Calculated properties

aqueous half-reaction [WO(OH)2(H2O)3]⁺ + e⁻ ⇌ [W(OH)4(H2O)2] by PBE0-D3(BJ)/SMD//B3LYP-D4 with no outer waters and a literature proton hydration energy (remark: the same calculation in ωB97M-V/SMD missed its lab check; the method's mean absolute error on like measurements is 0.38 V) => E°_red (vs. SHE) -0.92 V
aqueous half-reaction [CeO(H2O)6]²⁺ + e⁻ ⇌ [Ce(OH)2(H2O)5]⁺ by r2SCAN-D4/SMD//B3LYP-D4 with 12 explicit outer waters (remark: the method's mean absolute error on like measurements is 0.30 V; Ce's f orbital was held fixed, which can move it by several kJ/mol) => E°_red (vs. SHE) 0.50 V
the aqueous half-reaction [SnCl2(H2O)4]²⁺ + 2 e⁻ ⇌ [SnCl2(H2O)2] + 2 H2O by LC-ωPBE-D3(BJ)/SMD//B3LYP-D4 with no outer waters and a literature proton hydration energy (remark: the same calculation in ωB97M-V/SMD missed its lab check; the method's mean absolute error on like measurements is 0.44 V) => E°_red (vs. SHE) 0.70 V
the aqueous half-reaction [Fe(C2H7O7P2)(OH)(H2O)4]⁺ + e⁻ ⇌ [Fe(C2H6O7P2)(H2O)4] + H2O, ligand, in any protonation state: 1-hydroxyethane-1,1-diphosphonate by ωB97M-V/SMD//B3LYP-D4 with no outer waters and a literature proton hydration energy (remark: this method missed its lab check; the method's mean absolute error on like measurements is 0.49 V) => E°_red (vs. SHE) 1.43 V
aqueous half-reaction [CeF3(H2O)5]⁺ + e⁻ ⇌ [CeF3(H2O)3] + 2 H2O by ωB97M-V/C-PCM//B3LYP-D4 with no outer waters and a literature proton hydration energy (remark: the same calculation in ωB97M-V/SMD missed its lab check) => E°_red (vs. SHE) 1.10 V
aqueous half-reaction [CoF4(H2O)2]⁻ + e⁻ ⇌ [CoF4(H2O)2]²⁻ by ωB97M-V/SMD//B3LYP-D4 with 12 explicit outer waters (remark: the method's mean absolute error on like measurements is 0.19 V) => E°_red (vs. SHE) 1.41 V
aqueous half-reaction [Cu(C2H3N3)2(H2O)3]²⁺ + e⁻ ⇌ [Cu(C2H3N3)2(H2O)]⁺ + 2 H2O, ligand, in any protonation state: 1,2,4-triazole by r2SCAN-D4/SMD//B3LYP-D4 with 12 explicit outer waters (remark: the method's mean absolute error on like measurements is 0.30 V) => E°_red (vs. SHE) 0.12 V
aqueous half-reaction [CrF2(H2O)4]⁺ + e⁻ ⇌ [CrF2(H2O)3] + H2O by ωB97M-V/C-PCM//B3LYP-D4 with no outer waters and a literature proton hydration energy (remark: the same calculation in ωB97M-V/SMD missed its lab check) => E°_red (vs. SHE) -0.20 V
aqueous half-reaction [MoF5(H2O)] + e⁻ ⇌ [MoF5(H2O)]⁻ by ωB97M-V/SMD//B3LYP-D4 with no outer waters and a literature proton hydration energy (remark: this method missed its lab check; the method's mean absolute error on like measurements is 0.49 V) => E°_red (vs. SHE) 1.19 V
the aqueous half-reaction [RuF(OH)(H2O)4]²⁺ + e⁻ ⇌ [RuF(OH)(H2O)4]⁺ by ωB97M-V/SMD//B3LYP-D4 with no outer waters and a literature proton hydration energy (remark: this method missed its lab check; the method's mean absolute error on like measurements is 0.49 V) => E°_red (vs. SHE) 1.78 V
aqueous half-reaction [Ru(H2PO4)(H2O)5]²⁺ + e⁻ ⇌ [Ru(H2PO4)(H2O)5]⁺, ligand, in any protonation state: phosphate by ωB97M-V/SMD//B3LYP-D4 with 12 explicit outer waters (remark: the method's mean absolute error on like measurements is 0.19 V) => E°_red (vs. SHE) 0.06 V
the aqueous half-reaction [RuF(OH)4(H2O)]⁻ + H⁺ + e⁻ ⇌ [RuF(OH)3(H2O)2]⁻ by PBE0-D3(BJ)/SMD//B3LYP-D4 with 12 explicit outer waters (remark: the method's mean absolute error on like measurements is 0.19 V; a structure keeps a stray imaginary mode) => E°_red (vs. SHE) 0.53 V